Simulation summary

hexagonal Sc2InN (10-10) surface in P63/mmc, hexagonal, 11.2 Å thick layer | DFT-PBEsol | density of states within about 0.2 eV of the Fermi energy 0.632 states/eV per atom
Ag4Cu in I4/m, (100) surface, 9.5 Å film | r2SCAN+SOC (remark: doubtful) | density of states within about 0.2 eV of the Fermi energy 0.259 states/eV per atom
PtNiZn3 in C2/c | HSE12s+SOC | density of states within about 0.2 eV of the Fermi energy 0.236 states/eV per atom
LiNi2Si, thin (110)-oriented layer, around 10 angstroms thick, outermost lithium swapped out for cadmium | DFT-HSE06 | density of states within about 0.2 eV of the Fermi energy 0.420 states/eV per atom
monoclinic CoTi2Se4 (1 1 0) surface in C2/m, monoclinic, 10.0 Å thick layer | vdW-DF-cx | density of states within about 0.2 eV of the Fermi energy 0.590 states/eV per atom | spin polarization near the Fermi level -18.39 % | maximum spin magnetic moment on a single atom 0.766 μ_B
tetragonal TaAu2Cu (1 1 0) surface in P4mm, tetragonal, 10.1 Å thick layer | DFT-HSE06 | density of states within about 0.2 eV of the Fermi energy 0.547 states/eV per atom
Zr3Ir2PdAl3, thin (10-10)-oriented layer, ≈12-Å-thick layer, indices in the ordered crystal's lattice basis | DFT-PBEsol | density of states within about 0.2 eV of the Fermi energy 0.688 states/eV per atom
monoclinic Zr2IrZn in P21/m, monoclinic | OFR2 | density of states within about 0.2 eV of the Fermi energy 0.502 states/eV per atom
orthorhombic Hf3TiBi4 in Pmmn, orthorhombic, ultrathin sheet, 2 ML | HSE06+D3(BJ) (remark: doubtful) | density of states within about 0.2 eV of the Fermi energy 0.430 states/eV per atom
monoclinic ScNb2O6 (0 0 1) surface in P21/c, monoclinic, 5.7 Å thick layer | DFT-r2SCAN | density of states within about 0.2 eV of the Fermi energy 0.294 states/eV per atom
cubic TiMnRhCo in F-43m, cubic | AM05 | density of states within about 0.2 eV of the Fermi energy 0.457 states/eV per atom | mean magnitude of the group velocity on the Fermi surface 2.932 10⁵ m/s | spin polarization near the Fermi level 6.15 % | maximum spin magnetic moment on a single atom 3.451 μ_B
Hf4Ru3Ir in I4/mmm, (100) surface, 11.4 Å film | DFT-r2SCAN | density of states within about 0.2 eV of the Fermi energy 0.487 states/eV per atom